We ran r2SCAN-D4//PBE0-D3(BJ) on the gas-phase reaction CrO2Cl2 + NH3 → CrO2Cl(NH2) + HCl (remark: not checked against measurements; the barrier from the reactants' complex may be much higher) and found that its Δ‡H (one step, 298 K, from separated reactants) is 62.2 kJ mol⁻¹. We ran ωB97M-V//ωB97X-D3(BJ) on the gas-phase reaction HfCpCl3 + cyclo[OSiH2OSiH2OSiH2OSiH2] → Hf(OSiH2OSiH2OSiH2OSiH2(cyclo[CHCHCHCHCH]))Cl3 (second reactant: a molecular model of a siloxane ring of four Si; surface modeled: silica) (remark: not checked against measurements; another of the model's groups binds in the highest saddle, which may lie too low) and found that its enthalpy of activation at 298 K (singlet pathway, from separated reactants) is 156.1 kJ mol⁻¹. When the gas-phase reaction SiMe2(NMe2)2 + H2O → SiMe2(NMe2)(OH) + HNMe2 is calculated with r2SCAN-D4//PBE0-D3(BJ) (remark: not checked against measurements; the barrier from the reactants' complex may be much higher), the Δ‡H (one step, 298 K, from separated reactants) is 74.8 kJ mol⁻¹. When the gas-phase reaction TeH(iPr) → TeH2 + propene is calculated with PBE0-D3(BJ) (remark: not checked against measurements), the enthalpy of activation at 298 K (one step) is 191.0 kJ mol⁻¹ and the entropy of activation at 298 K and 1 bar (one step) is 30 J/(mol K). When the gas-phase addition MoO2Br2 + CH3OH → MoO(CH3O)(OH)Br2 is calculated with PBE0-D3(BJ)//ωB97X-D3(BJ) (remark: not checked against measurements), the enthalpy of activation at 298 K (singlet pathway, from separated reactants) is 58.5 kJ mol⁻¹. When the gas-phase reaction SnMe3(NEtMe) → SnMe3(NHMe) + C2H4 is calculated with ωB97M-V//PBE0-D3(BJ) (remark: not checked against measurements), the enthalpy of activation at 298 K (one step) is 250.6 kJ mol⁻¹, the Δ‡G (one step, 298 K, 1 bar) is 248 kJ mol⁻¹, the Δ‡G (one step, 500 K, 1 bar) is 248 kJ mol⁻¹ and the Δ‡G (one step, 700 K, 1 bar) is 248 kJ mol⁻¹. We ran PW6B95-D3(BJ)//ωB97X-D3(BJ) on the gas-phase reaction Si(CH3)3(NHSi(CH3)3) + HOSiH2OSiH2OH → Si(CH3)3(OSiH2OSiH2OH) + Si(CH3)3(NH2) (path: proton relay through the neighboring OH; second reactant: a molecular model of a pair of neighbouring silanols; surface modeled: silica) (remark: not checked against measurements; the direct proton transfer may be lower; part of the path wasn't followed, so the barrier may be higher) and found that its enthalpy of activation at 298 K (singlet pathway, from separated reactants) is 56.5 kJ mol⁻¹. We ran ωB97M-V//PBE0-D3(BJ) on the gas-phase reaction NbMe5 + NH3 → NbMe4(NH2) + CH4 (remark: not checked against measurements; the barrier from the reactants' complex may be much higher) and found that its Δ‡H (one step, 298 K, from separated reactants) is 44.0 kJ mol⁻¹, its one-step Gibbs free energy barrier at 298 K and 1 bar relative to the separated reactants is 94 kJ mol⁻¹, its one-step Gibbs free energy barrier at 500 K and 1 bar relative to the separated reactants is 127 kJ mol⁻¹ and its one-step Gibbs free energy barrier at 700 K and 1 bar relative to the separated reactants is 158 kJ mol⁻¹. We ran ωB97M-V//PBE0-D3(BJ) on the gas-phase reaction InH2(NEtMe) → InH + HNEtMe (remark: not checked against measurements) and found that its enthalpy of activation at 298 K (one step) is 204.1 kJ mol⁻¹, its Δ‡G (one step, 298 K, 1 bar) is 203 kJ mol⁻¹, its Δ‡G (one step, 500 K, 1 bar) is 202 kJ mol⁻¹ and its Δ‡G (one step, 700 K, 1 bar) is 203 kJ mol⁻¹. We ran CCSD(T)//PBE0-D3(BJ) on the gas-phase reaction Sn(OiPr)2 → Sn(OH)(OiPr) + propene (remark: not checked against measurements) and found that its enthalpy of activation at 298 K (one step) is 257.7 kJ mol⁻¹. We ran CCSD(T)//PBE0-D3(BJ) on the gas-phase reaction Al(iBu)3 + NH3 → Al(iBu)2(NH2) + isobutane (remark: not checked against measurements; the barrier from the reactants' complex may be much higher) and found that its Δ‡H (one step, 298 K, from separated reactants) is 20.6 kJ mol⁻¹. When the vapor-phase conversion of SiBr₄ and SiH₃ into SiBr₃ and SiH₃Br by an abstraction mechanism is calculated with CCSD(T)//ωB97X-D3(BJ) (remark: the same calculation in ωB97M-V missed its lab check on activation energies; its basis overbinds saddles with such heavy atoms, so the barrier is probably too low), the activation enthalpy ΔH‡ at 298 K for the doublet pathway from isolated reactants is 38.1 kJ mol⁻¹. When the gas-phase reaction Bi(NiPr2)3 → BiH(NiPr2)2 + iPrN=CMe2 is calculated with ωB97M-V//PBE0-D3(BJ) (remark: not checked against measurements), the enthalpy of activation at 298 K (one step) is 186.5 kJ mol⁻¹, the Δ‡G (one step, 298 K, 1 bar) is 186 kJ mol⁻¹, the Δ‡G (one step, 500 K, 1 bar) is 186 kJ mol⁻¹ and the Δ‡G (one step, 700 K, 1 bar) is 187 kJ mol⁻¹. When the gas-phase reaction VEt4 + NH3 → VEt3(NH2) + C2H6 is calculated with ωB97M(2)//PBE0-D3(BJ) (remark: not checked against measurements; the barrier from the reactants' complex may be much higher), the Δ‡H (one step, 298 K, from separated reactants) is 64.8 kJ mol⁻¹. We ran ωB97M(2)//PBE0-D3(BJ) on the gas-phase reaction Ge(OtBu)4 → Ge(OH)(OtBu)3 + Me2C=CH2 (remark: not checked against measurements) and found that its enthalpy of activation at 298 K (one step) is 230.6 kJ mol⁻¹. When the gas-phase reaction Mo(NEt2)5 → MoH(NEt2)4 + EtN=CHMe is calculated with ωB97M(2)//PBE0-D3(BJ) (remark: not checked against measurements), the enthalpy of activation at 298 K (one step) is 164.9 kJ mol⁻¹. When the gas-phase reaction MoF4 + H2 → MoHF3 + HF is calculated with PBE0-D3(BJ) (remark: not checked against measurements; oxidative addition wasn't searched), the Δ‡H (one step, 298 K, from separated reactants) is 117.4 kJ mol⁻¹ and the entropic term ΔS‡ of the one-step barrier at 298 K and 1 bar, measured from separated reactants is -109 J/(mol K). When the gas-phase reaction Sb(NEtMe)3 → SbH(NEtMe)2 + MeN=CHMe is calculated with ωB97M(2)//PBE0-D3(BJ) (remark: not checked against measurements), the enthalpy of activation at 298 K (one step) is 246.5 kJ mol⁻¹. We ran PBE0-D3(BJ)//ωB97X-D3(BJ) on the gas-phase reaction Mo(CO)5 + Si(OH)(CH3)(OSiH3)2 → MoH(OSi(CH3)(OSiH3)2)(CO)5 (second reactant: a molecular model of a silanol beside a methyl; surface modeled: a low-k organosilicate) (remark: not checked against measurements) and found that its enthalpy of activation at 298 K (singlet pathway, from separated reactants) is 71.8 kJ mol⁻¹. When the gas-phase reaction SiH3(NC4H8) → SiH2 + pyrrolidine (NC4H8: pyrrolidino) is calculated with CCSD(T)//PBE0-D3(BJ) (remark: not checked against measurements; the saddle lies below the separated products), the enthalpy of activation at 298 K (one step) is 276.2 kJ mol⁻¹. When the gas-phase reaction BiH2(NHMe) → BiH + MeNH2 is calculated with CCSD(T)//PBE0-D3(BJ) (remark: not checked against measurements; the products need a change of spin), the enthalpy of activation at 298 K (one step) is 142.4 kJ mol⁻¹. We ran r2SCAN-D4//PBE0-D3(BJ) on the gas-phase reaction GaCl2(NHtBu) → GaCl2(NH2) + Me2C=CH2 (remark: not checked against measurements) and found that its enthalpy of activation at 298 K (one step) is 257.5 kJ mol⁻¹. When the gas-phase reaction PH2(OSiMe3) → PH + SiMe3(OH) is calculated with CCSD(T)//PBE0-D3(BJ) (remark: not checked against measurements; the products need a change of spin), the enthalpy of activation at 298 K (one step) is 271.2 kJ mol⁻¹. When the gas-phase reaction AlI3 + H2O → AlI2(OH) + HI is calculated with CCSD(T)//PBE0-D3(BJ) (remark: not checked against measurements; the saddle lies below the separated products; the reactants first form a complex; the barrier from the reactants' complex may be much higher), the Δ‡H (one step, 298 K, from separated reactants) is -4.3 kJ mol⁻¹. We ran ωB97M-V//ωB97X-D3(BJ) on the gas-phase oxidative addition Ru(dmbd)(CO)2 + H2O → RuH(dmbd)(OH)(CO)2 (dmbd: 2,3-dimethylbutadiene) (remark: this method missed its lab check on activation energies; part of the path wasn't followed, so the barrier may be higher) and found that its enthalpy of activation at 298 K (singlet pathway, from separated reactants) is 89.1 kJ mol⁻¹. We ran PW6B95-D3(BJ)//ωB97X-D3(BJ) on the silyl-transfer reaction AlF₃ + SiH₄ → Al(SiH₃)F₂ + HF in the gas phase (remark: not checked against measurements; the saddle lies below the separated products) and found that its enthalpy of activation at 298 K (singlet pathway, from separated reactants) is 152.3 kJ mol⁻¹. When the gas-phase reaction Al(C2H5)2(dmap) → AlH(C2H5)(dmap) + C2H4 (dmap: 1-dimethylamino-2-propoxide) is calculated with PBE0-D3(BJ) (remark: the same calculation in ωB97M-V missed its lab check on main-group barriers), the activation enthalpy at 298 K (one step) is 197.0 kJ mol⁻¹ and the activation entropy at 298 K and 1 bar (one step) is -9 J/(mol K). We ran PBE0-D3(BJ)//ωB97X-D3(BJ) on the silyl-transfer reaction ZnCl₂ + SiH₄ → Zn(SiH₃)Cl + HCl in the gas phase (remark: not checked against measurements) and found that its enthalpy of activation at 298 K (singlet pathway, from separated reactants) is 131.2 kJ mol⁻¹. We ran ωB97M-V//ωB97X-D3(BJ) on the gas-phase protolysis MoOCl4 + HCOOH → MoO(HCOO)Cl3 + HCl (remark: this method missed its lab check on activation energies; the saddle lies below the separated products) and found that its enthalpy of activation at 298 K (singlet pathway, from separated reactants) is -10.6 kJ mol⁻¹. When the gas-phase reaction GaH2(OtBu) → GaH2(OH) + Me2C=CH2 is calculated with ωB97M-V//PBE0-D3(BJ) (remark: not checked against measurements), the enthalpy of activation at 298 K (one step) is 248.5 kJ mol⁻¹, the Δ‡G (one step, 298 K, 1 bar) is 244 kJ mol⁻¹, the Δ‡G (one step, 500 K, 1 bar) is 242 kJ mol⁻¹ and the Δ‡G (one step, 700 K, 1 bar) is 239 kJ mol⁻¹. When the gas-phase reaction Si(nBu)Cl3 → SiHCl3 + C4H8 (C4H8: 1-butene) is calculated with ωB97M-V//PBE0-D3(BJ) (remark: not checked against measurements), the enthalpy of activation at 298 K (one step) is 313.7 kJ mol⁻¹, the Δ‡G (one step, 298 K, 1 bar) is 315 kJ mol⁻¹, the Δ‡G (one step, 500 K, 1 bar) is 316 kJ mol⁻¹ and the Δ‡G (one step, 700 K, 1 bar) is 316 kJ mol⁻¹. When the gas-phase reaction Al(nBu)Cl2 → AlHCl2 + C4H8 (C4H8: 1-butene) is calculated with r2SCAN-D4//PBE0-D3(BJ) (remark: the same calculation in ωB97M-V missed its lab check; the saddle lies below the separated products), the enthalpy of activation at 298 K (one step) is 120.3 kJ mol⁻¹.